Computed values

compound & space group & case & functional & result \\
\hline
C17H10N5O8Se4 & P-1 & on the lattice of C17H10N5O8S4 & mTASK & computed smallest direct gap 0.938 eV \\
Co$_3$Ni$_2$AgIn$_2$ & R3m & - & r²SCAN & density of states within about 0.2 eV of the Fermi level 0.738 states/eV per atom; spin polarisation near the Fermi level -60.07 %; largest spin moment on one atom 1.841 μB \\
Ca3InNSb2 & Immm & - & MACE-MPA-0 (machine-learned potential) & bulk modulus 46 GPa \\
ordered RhAl$_{0.5}$In$_{0.5}$ & P$\bar{3}$m1 & - & r²SCAN & formation energy -0.8 eV/atom \\